| Formula | Symmetry | Case | Theory | Remark | Result |
|---|---|---|---|---|---|
| Tc2PdPtO8 | P-1 | - | PBEsol+DMFT | - | max. long-lived d moment (PM state) 1.879 Bohr magnetons; largest unscreened (instantaneous) d-shell local moment 2.375 Bohr magnetons |
| MnRu5Al4 | P4/mmm | (110)-oriented surface, 4.2 Å thick | PBEsol+DMFT | - | max. long-lived d moment (PM state) 3.064 Bohr magnetons; largest unscreened (instantaneous) d-shell local moment 3.359 Bohr magnetons |
| La2Ni3MnGe4 | P-4m2 | - | PBEsol+DMFT | - | max. long-lived d moment (PM state) 3.197 Bohr magnetons; largest unscreened (instantaneous) d-shell local moment 3.433 Bohr magnetons |
| MoCo8 | I4/mmm | neutral N_i, 27-site supercell | PBEsol+DMFT | - | max. long-lived d moment (PM state) 0.651 Bohr magnetons; largest unscreened (instantaneous) d-shell local moment 1.791 Bohr magnetons |
| epsilon-TiO | - | Nb_Ti (3-fold site), substituted fraction x = 1/18 | PBEsol+DMFT | - | max. long-lived d moment (PM state) 0.105 Bohr magnetons; largest unscreened (instantaneous) d-shell local moment 1.654 Bohr magnetons |
| Cr5Al | P4/mmm | (110)-oriented surface, 8.1 Å thick | PBEsol+DMFT | - | max. long-lived d moment (PM state) 3.869 Bohr magnetons; largest unscreened (instantaneous) d-shell local moment 4.056 Bohr magnetons |
| Sr2MgRhO6 | I4/m | - | PBEsol+DMFT | not the ground state | max. long-lived d moment (PM state) 1.549 Bohr magnetons; largest unscreened (instantaneous) d-shell local moment 2.078 Bohr magnetons |
| Y2CoAl4Ge2 | I4/mmm | - | PBEsol+DMFT | - | max. long-lived d moment (PM state) 0.007 Bohr magnetons; largest unscreened (instantaneous) d-shell local moment 1.296 Bohr magnetons; quasiparticle mass enhancement factor m*/mb 1.044 |